Simulation summary

Q: What does r2SCAN+rVV10 give for SnHgLi2Se4 (I-42m)?
A: The shear modulus is 14 GPa and the Young's modulus (Y) is 37 GPa.

Q: What does Boltzmann equation in PET-OMat, on a structure that the potential relaxed and DFT didn't give for ThAgCsS3 (Cmcm) (temperature: 300)?
A: The direction-averaged lattice thermal conductivity at room temperature from the phonon BTE with a machine-learning interatomic potential is 1.34 W/(m·K), the BTE-calculated κ_latt in the direction of easiest heat flow at room temperature (ML interatomic potential) is 2.23 W/(m·K), the phonon thermal conductivity κph in the direction where it is lowest, from the Boltzmann equation with an ML potential at room temperature is 0.38 W/(m·K), the ratio of κL along the most conductive direction to that along the least conductive at room temperature (Boltzmann transport, ML interatomic potential) is 5.81, the average lattice thermal conductivity without isotope scattering at room temperature from the Boltzmann transport equation with a machine-learned interatomic potential is 1.35 W/(m·K) and the mode-averaged relative phonon linewidth ⟨Γ/ω⟩ (MLFF + BTE, 300 K) is 3.11 %.

Q: What does r2SCAN meta-GGA give for the (102) surface of Ga2SiS (I-42d)?
A: The γ_surf is 0.8 J/m2.

Task: estimate the r2SCAN, Reuss's bound at 300 K result for defect chalcopyrite manganese thiogallate.
Answer: bulk modulus in the Reuss approximation at room temperature from the r2SCAN meta-GGA 43.3 GPa

Q: What does r2SCAN+rVV10 give for ZrY2O5 (Pnma)?
A: The calculated bandgap energy is 3.7 eV.

Task: estimate the Boltzmann equation in r2SCAN result for MoZr3N6 (Cmc21).
Answer: relative coherence contribution to the lattice thermal conductivity at room temperature (BTE, r2SCAN) 7.00 %, κL,max/κL,min at room temperature (r2SCAN, BTE) 1.56, minimum over directions of the lattice thermal conductivity κl at room temperature from r2SCAN Boltzmann transport 5.02 W/(m·K), mean ratio of phonon line width to phonon frequency at room temperature (DFT-BTE, r2SCAN) 1.70 % and mean phonon thermal conductivity at room temperature calculated with the r2SCAN functional 6.79 W/(m·K)

Q: What does r2SCAN meta-GGA give for Al7Fe5Er (Imm2)?
A: The B0 is 123 GPa.

Q: What does r2SCANh give for SnTbO3Cl (C2/m)?
A: The V/N is 16 A^3/atom.

Task: estimate the r2SCAN meta-GGA result for RuGaO4 (Cmmm).
Answer: ΔHf -1.4 eV atom⁻¹

Task: estimate the r2SCAN meta-GGA result for Co7Nb6 mu phase.
Answer: shear modulus 80 GPa and Young's modulus (Y) 213 GPa

Q: What does r2SCAN+rVV10 give for the (101) surface of Ba2GeTe2Se2 (P21/m)?
A: The γ_surf is 0.4 J/m2.

Q: What does r2SCAN meta-GGA give for AlY (Cmcm)?
A: The maximum local magnetic moment is 0.11 μ_B, the saturation magnetization is 0.07 T, the absolute spin polarisation at the Fermi level is 29 % and the energy advantage of parallel spin alignment over the best alternative arrangement is 12 meV per magnetic atom.

Q: What does r2SCAN meta-GGA give for Li2SiSe3 (Cmc21)?
A: The density is 3.35 g cm⁻³, the signed distance to the hull of all other phases (positive above) is 9 meV atom⁻¹ and the E_coh is 3.57 eV atom⁻¹.

Task: estimate the r2SCAN+rVV10 result for the (10-17) surface of dolomite CaMg(CO3)2 (R-3).
Answer: γ_surf 0.9 J/m2

Q: What does linear response in r2SCAN give for HfZrRu2 (Fm-3m)?
A: The r2SCAN electron-phonon coupling strength is 0.13.

Task: estimate the r2SCAN meta-GGA result for Zr2Sc3Si3 (P63/mcm).
Answer: net spin moment 0.0 μB/atom

Task: estimate the r2SCAN+rVV10 result for SnTaS2 (P63/mmc).
Answer: net spin moment 0.0 μB/atom

Task: estimate the Meep, on r2SCAN result for La2Ag5Al5 (Pmmm).
Answer: dense L/S contrast of the mask 93.3 % and two-pitch best-focus delta of the mask 14.4 nm

Task: estimate the HSE06 hybrid DFT result for rubidium lithium molybdate (RbLiMoO4) (Cc).
Answer: calculated bandgap energy 6.2 eV

Task: estimate the Boltzmann equation in the hybrid HSE06 result for disilicon dinitride oxide (Si2ON2) (Cmc21).
Answer: ratio of coherences' conductivity κC to total lattice thermal conductivity at room temperature (Boltzmann equation, HSE06) 0.25 %, ratio of κL along the most conductive direction to that along the least conductive at room temperature (Boltzmann transport, HSE06) 1.29, lattice contribution to the thermal conductivity at room temperature, minimized over direction (Boltzmann equation, HSE06 hybrid functional) 76.67 W/(m·K), HSE06 mean relative line width of the phonon modes at room temperature from the Peierls-Boltzmann equation 0.35 % and directionally averaged HSE06 κL at room temperature 91.41 W/(m·K)

Task: estimate the r2SCAN meta-GGA result for ZnFeO4 (P2/c).
Answer: ΔHf -1.1 eV atom⁻¹

Task: estimate the r2SCAN meta-GGA result for AlGe (Pnnm).
Answer: density 3.86 g cm⁻³, signed distance to the hull of all other phases (positive above) 43 meV atom⁻¹ and E_coh 3.69 eV atom⁻¹

Task: estimate the r2SCAN meta-GGA result for Zr9C2N4 (P-3c1).
Answer: V/N 15 A^3/atom

Q: What does spin-polarised G0W0 from r2SCAN (with PBEsol+U's spin-orbit coupling added) give for zinc manganite (ZnMn2O4) (I41/amd) (start: r²SCAN)?
A: The r2SCAN+G0W0 band gap with SOC is 2.43 eV, the energy separation between spin-up and spin-down conduction band minima from single-shot GW on r2SCAN with SOC is 0.00 eV and the position of the lowest empty d state relative to the CBM from r²SCAN-based G₀W₀ with spin-orbit coupling is 0.00 eV.

Task: estimate the r2SCAN+rVV10 result for the (111) Au3CsTe3 surface (Pm-3n).
Answer: γ_surf 0.3 J/m2

Task: estimate the HSE06 hybrid DFT result for La3SbN2 (P21/m).
Answer: calculated lowest direct bandgap 1.55 eV

Q: What does r2SCAN+rVV10 give for Bi3Sc4Se (P4/mmm)?
A: The shear modulus is 40 GPa and the Young's modulus (Y) is 102 GPa.

Task: estimate the r2SCAN, with independent particles result for ZrPd2 (I4/mmm).
Answer: k_film(365 nm) 2.53 and index of refraction of the film at 365 nm 3.71

Task: estimate the Meep, on r2SCAN with the gap of HSE06 result for RbLiZn2O3 (P42/mnm).
Answer: flat-lens zone efficiency η under 532 nm illumination 19 %

Q: What does r2SCAN+rVV10 give for the (111) Cu2SrSb2 surface (P4/nmm)?
A: The electron work function is 4.1 eV.

Q: What does r2SCAN meta-GGA give for nickel sesquioxide (Ni2O3) (R-3c)?
A: The net spin moment is 0.4 μB/atom.

Task: estimate the DD-r2SCANH with spin-orbit coupling result for GaZn2AgSe4 (I-42m).
Answer: calculated bandgap energy 2.0 eV